Crystal & Symmetry & expt. & Functional & Result \\
\hline
La7Sn3N2 & #65 & - & DFT-PBEsol & density 7.13 g/cm³; energy above competing phases 30 meV/atom; states at Fermi level 0.63 per eV per atom \\
K2C2O4 & #55 & - & r2SCAN+rVV10 & density 2.50 g/cm³; energy above competing phases 33 meV/atom; cohesive energy 5.28 eV/atom \\
Ti5Sn3O & #193 & - & DFT-r2SCAN & density 6.77 g/cm³; energy above competing phases 15 meV/atom; cohesive energy 4.90 eV/atom; states at Fermi level 0.61 per eV per atom \\
Y2S3 & #12 & Y2S3 (P21/m): cohesive energy 5.91 eV per atom (heats of formation); Y2S3 (monoclinic, P21/m): density 3.87 g/cm³ (theoretical density) & DFT-r2SCAN & density 3.55 g/cm³; energy above competing phases 86 meV/atom; cohesive energy 5.74 eV/atom \\
trigonal Y2O2S & - & density 4.9 g/cm³ (hexagonal) & DFT-r2SCAN & density 4.88 g/cm³; energy above competing phases -103 meV/atom; cohesive energy 6.88 eV/atom \\
BaCuO2(O2) & #2 & - & r2SCAN+U & density 4.89 g/cm³; energy above competing phases 54 meV/atom \\
Sr3SbBr3 & #221 & - & r2SCAN+rVV10 & density 3.98 g/cm³; energy above competing phases 17 meV/atom; cohesive energy 3.89 eV/atom \\
Cu2PSe4 & I-42m & - & DFT-r2SCAN & density 4.99 g/cm³; energy above competing phases -7 meV/atom; cohesive energy 3.22 eV/atom; states at Fermi level 0.96 per eV per atom \\
K2Se5 & #19 & - & r2SCAN+rVV10 & density 3.87 g/cm³; energy above competing phases 8 meV/atom; cohesive energy 2.88 eV/atom \\
ordered PtIn0.5Ga0.5 & #59 & - & DFT-r2SCAN & density 12.99 g/cm³; energy above competing phases -16 meV/atom; cohesive energy 4.83 eV/atom; states at Fermi level 0.27 per eV per atom \\
GaV3O9 & #15 & - & r2SCAN+U & density 3.12 g/cm³; energy above competing phases 7 meV/atom \\
LaCuOTe & #129 & - & r2SCAN+rVV10 & density 7.13 g/cm³; energy above competing phases 6 meV/atom; cohesive energy 5.52 eV/atom \\